Computed values

r2SCAN+rVV10 predicts that K₆Po₂Se (space group Immm) has a me* of 0.29 m0.

r²SCAN predicts that SrCu3Si (space group P4/nmm) has a formation enthalpy of -0.2 eV atom⁻¹.

r²SCAN gives Sr₂MgSn₈ (space group P4/mmm) a formation enthalpy of -0.2 eV atom⁻¹.

r²SCAN gives Ba₂PtAg (space group Amm2) a plasma energy of 3.70 eV, a root-mean-square Fermi velocity of 5.34 ×10⁵ m/s, an electrical resistivity times electron MFP of 20.1 ×10⁻¹⁶ Ω m², an ωp,min of 3.27 eV, a largest intraband plasma frequency of 4.06 eV and a ρλ along the most favorable axis of 17.7 ×10⁻¹⁶ Ω m².

r²SCAN gives Sc₃AgAu₂ (space group P4/mmm) an imaginary part of the interband dielectric function at 0.5 eV of 64, an imaginary part of the interband dielectric function at 0.75 eV of 23, an imaginary part of the interband dielectric function at 1 eV of 9.3, an imaginary part of the interband dielectric function at 1.25 eV of 5.9, an imaginary part of the interband dielectric function at 1.5 eV of 6.3 and an imaginary part of the interband dielectric function at 2 eV of 5.1.

HSE06 gives CsMg₂P₃O₁₀ (space group Pbcn) a calculated Eg^dir of 6.85 eV and a calculated band gap with SOC of 6.85 eV.

r²SCAN gives CaGe3Se4 (space group Pm) a C11 of 53.5 GPa, a C12 of 36.9 GPa, a C13 of 6.3 GPa, a C22 of 93.1 GPa, a C23 of 10.2 GPa and a C33 of 93.0 GPa.

r²SCAN gives CsLi₆TaO₆ (space group R-3m) a r2SCAN Eg w/o SOC of 4.88 eV.

r2SCAN shifted to the HSE06 gap predicts that AgCu(SO₄)₂ (space group R-3) has a calculated absorption onset energy minus bandgap of 0.01 eV, a photon energy hν at the 10 per micron onset of direct absorption of 1.46 eV, a linear absorption coefficient (direct transitions, 589 nm) of 28 per μm and a limiting efficiency of a 0.5-micrometre-thick solar cell based on the direct absorption spectrum of 32.8 %.

r²SCAN gives Hf₃Nb₂Sn₃ (space group P6₃/mcm) a Hf-5d N(EF) per eV per Hf atom of 0.89, a Nb-4d N(EF) per eV per Nb atom of 1.01, a Sn-5s N(EF) per eV per Sn atom of 0.015 and a Sn-5p N(EF) per eV per Sn atom of 0.067.

r2SCAN+U predicts that LiPbCrO₄ (space group Imma) has an electron effective mass mn* (density of states) of 0.64 m0, a Nc at 300 K of 1.3e+19 per cm³, an energy of the next same-spin conduction band above the lowest conduction band of 1.15 eV, a hole eff. mass of 4.0 m0, a DOS effective mass m*_DOS (holes) of 9.3 m0 and a hole effective density of states (Nv) at 300 K of 7.1e+20 per cm³.

r2SCAN+U predicts that NiGa₂GeO₆ (space group C2/c) has a G-modulus of 82.1 GPa, a modulus of elasticity of 215 GPa, a Poisson's ratio ν of 0.31, a ρ of 5.87 g/cc, a bulk modulus (K) of 190 GPa and a Ranganathan–Ostoja-Starzewski anisotropy index of 0.67.

r²SCAN predicts that Y3Al5 (space group Cmcm) has an absorption cross section per particle volume (C_abs/V) for a small sphere immersed in water, 400 to 700 nm of 17 μm²/μm³ and an absorption cross section per particle volume (C_abs/V) for a small sphere immersed in water, 700 to 1350 nm of 6.3 μm²/μm³.

r²SCAN predicts that ScRh2In (space group Fm-3m) has a Sc-3d N(EF) per eV per Sc atom of 0.18, a Rh-4d N(EF) per eV per Rh atom of 0.12, an In-5s N(EF) per eV per In atom of 0.004 and an In-5p N(EF) per eV per In atom of 0.18.

r²SCAN gives Sc₆RhAg₅ (space group Cmmm) a ⟨V_Bader⟩(Sc) of 11.8 Å^3, a ⟨V_Bader⟩(Rh) of 28.4 Å^3 and a ⟨V_Bader⟩(Ag) of 26.6 Å^3.

r²SCAN predicts that Au9Zn4 (space group I4/m) has a real dielectric function ε1(633 nm) of -13 and an ε2 at 633 nm of 7.6.